DFT results

At the HSE06 hybrid DFT level, the (10$\bar{2}$) facet of SmRb$_{3}$P$_{2}$S$_{8}$ in P2$_{1}$, #4 (S-terminated, with 2 S beneath, from the bulk band edges) (remark: 4f levels left out) shows an E$_{vac}$ − E$_{CBM}$ of 2.44 eV.

According to HSE06 hybrid DFT, the (10$\bar{1}$2) facet of pyromorphite (lead chlorophosphate) (terminated by O (out of Pb$_{2}$O), with a half-occupied layer of Pb$_{2}$O$_{2}$, O, a half-occupied layer of Pb$_{2}$P$_{2}$O$_{2}$, a half-occupied layer of Pb$_{2}$O$_{2}$, 2 Pb (out of Pb$_{2}$O) and O beneath, from the bulk band edges) has an E$_{vac}$ − E$_{CBM}$ of 2.27 eV.

According to r2SCAN+U, the (001) facet of post-perovskite iron(III) oxide in Cmcm, #63 (terminated by a half-occupied layer of FeO, with O beneath, from the bulk band edges) has an E$_{vac}$ − E$_{CBM}$ of 4.71 eV. Experimentally, Fe2O3 (α, R-3c) has an electron affinity of 4.5 eV.

According to r2SCAN+rVV10, the (111) facet of cubic perovskite cesium germanium tribromide (terminated by a half-occupied layer of Ge, with CsBr$_{3}$ beneath, from the bulk band edges) has an E$_{vac}$ − E$_{CBM}$ of 3.48 eV.

According to HSE06 hybrid DFT, the (110) facet of GaY$_{3}$S$_{6}$ in Cmc2$_{1}$, #36 (S-terminated, with Y, S and S beneath, from the bulk band edges) has an E$_{vac}$ − E$_{CBM}$ of 3.35 eV.

At the r2SCAN meta-GGA level, the (100) surface of Sr2BiV3O11 in P-1 (ending in half a plane of O over O, half a plane of O and V, from the bulk band edges) shows an E$_{vac}$ − E$_{CBM}$ of 4.34 eV.

According to r2SCAN meta-GGA, the (023) facet of strontium thiogallate (SrGa$_{2}$S$_{4}$) in Cccm, #66 (terminated by a half-occupied layer of Ga$_{2}$S$_{2}$, with S beneath, from the bulk band edges) has an E$_{vac}$ − E$_{CBM}$ of 3.18 eV.

According to HSE06 hybrid DFT, the (100) facet of V$_{4}$BaO$_{9}$ in P2/c, #13 (terminated by a half-occupied layer of Ba, with O beneath, from the bulk band edges) has an E$_{vac}$ − E$_{CBM}$ of 1.97 eV.